* amorphous-phase In2O3, In atom (bonded to 5 O; to 6 O without the defect; 3.08 Å from the defect) at an O vacancy holding two H (charge 0; as two H on metals; the missing O was bonded to 4 In; nearest metals In at 2.0 Å, In at 2.1 Å, In at 2.9 Å, In at 3.2 Å and In at 3.6 Å): HSE06 on r2SCAN geometries (remark: such values missed their lab check, which had only other elements; a learned potential made the glass; the structure isn't a minimum in HSE06) quadrupole coupling C_Q of ¹¹⁵In -230 MHz
* low-density non-crystalline InGaZnO4 (mass density 5.53 g/cm³), In atom (bonded to 5 O; to 6 O without the defect; 2.46 Å from the defect) at interstitial H (charge -1; as H on metal; nearest metals Ga at 1.6 Å, In at 2.5 Å, In at 2.5 Å, Zn at 2.6 Å and Ga at 2.6 Å): HSE06 on r2SCAN geometries (remark: such values missed their lab check, which had only other elements; a learned potential made the glass; usually not the lowest form at this charge) quadrupole coupling C_Q of ¹¹⁵In -244 MHz
* amorphous oxide with a metal composition of In:Ga:Zn = 2:1:3, In atom (bonded to 6 O at 2.12 to 2.35 Å), pristine structure from quench run 1: LAK on r2SCAN geometries (remark: such values missed their lab check, which had only other elements; a learned potential made the glass) quadrupole coupling C_Q of ¹¹⁵In 223 MHz
* amorphous oxide with a metal composition of In:Ga:Zn = 2:2:1, In atom (bonded to 6 O; 3.43 Å from the defect) at interstitial H (charge +1; as a hydroxyl; nearest metals In at 2.6 Å, Ga at 2.6 Å, In at 2.7 Å, Ga at 2.7 Å and Ga at 3.0 Å): LAK on r2SCAN geometries (remark: such values missed their lab check, which had only other elements; a learned potential made the glass) quadrupole coupling C_Q of ¹¹⁵In -139 MHz